DFT results

rigid-ion Morse (force field) predicts that MnO (space group R-3m) (-1.2% biaxial strain in the (0001) plane) has a highest phonon frequency at q = 0 for the cell used in the calculation of 619.7 cm-1.

DFT-LDA predicts that Au1 Ca2 Cl1 O2 (space group R-3m, no. 166) has a volume per atom of 17.7 Å^3/atom.

r2SCAN+rVV10 predicts that C10H10Br2N2Pd (space group C2/m, no. 12) (-3% biaxial strain in the (100) plane) has a strain energy per atom of 1.406 meV atom⁻¹ and an average in-plane normal stress (+ tensile, − compressive) of -0.524 GPa.

HSE06 hybrid DFT predicts that TlErS2 (space group P63/mmc) has a calculated E_g of 0.00 eV.

AM05 predicts that In6 Pt1 Sr1 (space group P4/mmm, no. 123) (remark: doubtful: it includes the strain energy of another functional's geometry) has a heat of formation of -0.35 eV atom⁻¹.

PET-OMat-S (machine-learned potential) gives Sn4GeTe5 (space group R-3m) a lowest zone-centre optic mode frequency (negative when imaginary) of -52.92 cm-1.

HSE06 hybrid DFT gives ordered In0.5Ga0.5Te0.5S2.5 (space group P1, no. 1) a calculated E_g of 2.64 eV.

DFT (PBEsol) predicts that Ag2 P4 Pb3 Zn2 (space group P-3m1, no. 164) has a heat of formation of 0.01 eV atom⁻¹.